First-principles data

According to r2SCAN, H-phase Ti2CS has a density of 4.644 g/cm³, a mean distance to the nearest neighbour of 2.247 Å, a lattice constant a of 3.206 Å, a lattice constant c of 11.23 Å and a mean distance from the Ti site to its 3 nearest neighbours of 2.159 Å. Measurements on it find a density of 4.644 g/cm³ (Ti4C2S2 type, 298 K, theoretical density) and a = 3.21, c = 11.2 Å (hexagonal). At the LDA level, BiRuO3 (#161) (+1.6% biaxial strain in the (0001) plane) shows a density of states within about 0.2 eV of the Fermi level of 0.634 states/eV per atom, an energy relative to the unstrained cell of 7.696 meV/atom and a mean in-plane stress, positive in tension of 6.367 GPa. At the AM05 level, ZrGeO4 (#119) (at 6 GPa) shows a lowest optical phonon at the zone centre (negative if imaginary) of 162.3 cm⁻¹. According to PBE+D3(BJ), HgZnAsI (#156) (remark: doubtful) has an elastic constant C11 of 63.22 GPa, an elastic constant C12 of 36.10 GPa, an elastic constant C13 of 13.75 GPa, an elastic constant C33 of 68.18 GPa and an elastic constant C44 of 0.12 GPa.